Formula & System & Method & Remark & Shortest edge of the pseudocubic cell [Å] & Middle edge of the pseudocubic cell [Å] & Longest edge of the pseudocubic cell [Å] \\
\hline
t-phase HfO$_2$ (space group P42/nmc) with 12.5 cation% La and 6.25 cation% Mo & relaxed lattice parameters and positions (zero stress), one Hf$_{26}$La$_4$Mo$_2$O$_{64}$ SQS, no configurational averaging & r2SCAN+rVV10 & not checked against measurements; the tetragonal cell is distorted, and is tetragonal only on average & 5.131 & 5.135 & 5.307 \\
vacancy-compensated Mg-doped Hf$_{0.5}$Zr$_{0.5}$O$_2$ (monoclinic, P21/c) with 3.12% Mg on cation sites and 1.56% vacancies on O sites & -2% biaxial strain relative to the polar phase's (001) plane, lowest-energy orientation for this phase, one Zr$_{16}$Hf$_{15}$MgO$_{63}$ SQS cell & LDA & not checked against measurements & 4.896 & 5.084 & 5.310 \\
monoclinic (P21/c) Hf0.75Zr0.25O2 with Sc on 6.25% of the cation sites and compensating vacancies on 1.56% of the O sites & stress-free, one quasi-random Hf23Zr7Sc2O63 cell & r²SCAN & not checked against measurements & 5.130 & 5.183 & 5.301 \\
tetragonal HfO$_2$ in P42/nmc with non-compensating O vacancies at 1.56% of the O sites & fully relaxed Hf$_{32}$O$_{63}$ supercell & HSE & not checked against measurements & 5.055 & 5.055 & 5.183 \\
Si-doped monoclinic HfO$_2$ (P21/c) with 6.25% of cation sites substituted & -3% biaxial strain relative to the polar phase's (111) plane, lowest-energy orientation for this phase, one Hf$_{30}$Si$_2$O$_{64}$ SQS cell & r²SCAN & not checked against measurements; the monoclinic phase is strongly distorted & 4.994 & 5.125 & 5.343 \\
tetragonal (P42/nmc) HfO$_2$ co-doped with La on 3.12% and Al on 3.12% of the cation sites, with compensating vacancies on 1.56% of the O sites & relaxed lattice parameters and positions (zero stress), one Hf$_{30}$LaAlO$_{63}$ SQS, no configurational averaging & HSE & not checked against measurements; the tetragonal cell is distorted, and is tetragonal only on average & 5.085 & 5.109 & 5.120 \\
monoclinic (P21/c) HfO2 with W on 6.25% of the cation sites and compensating vacancies on 3.12% of the cation sites & stress-free, one quasi-random Hf29W2O64 cell & LDA & not checked against measurements & 5.039 & 5.135 & 5.184 \\
Ge-doped monoclinic ZrO$_2$ (P21/c) with 6.25% of cation sites substituted & +2% biaxial strain relative to the polar phase's (111) plane, lowest-energy orientation for this phase, one Zr$_{30}$Ge$_2$O$_{64}$ SQS cell & LDA & not checked against measurements & 4.917 & 5.091 & 5.266 \\
tetragonal ZrO$_2$ (P42/nmc) & coherent with the (111) plane of the polar phase at +1% biaxial strain, in its own most stable orientation & r²SCAN & not checked against measurements & 5.107 & 5.108 & 5.250 \\
N-doped monoclinic ZrO$_2$ (P21/c) with N on 6.25% of anion sites and charge-compensating vacancies on 3.12% of O sites & fully relaxed Zr$_{32}$O$_{58}$N$_4$ supercell & LDA & not checked against measurements & 5.113 & 5.166 & 5.267 \\
vacancy-compensated La-doped ZrO$_2$ (monoclinic, P21/c) with 6.25% La on cation sites and 1.56% vacancies on O sites & -3% biaxial strain relative to the polar phase's (001) plane, lowest-energy orientation for this phase, one Zr$_{30}$La$_2$O$_{63}$ SQS cell & LDA & not checked against measurements & 4.890 & 5.082 & 5.364 \\
antipolar orthorhombic (Pbca) HfO$_2$ co-doped with 12.5 cat.% Al and 12.5 cat.% Nb & relaxed lattice parameters and positions (zero stress), one Hf$_{24}$Al$_4$Nb$_4$O$_{64}$ SQS, no configurational averaging & GGA-PBEsol & not checked against measurements & 4.928 & 5.002 & 5.160 \\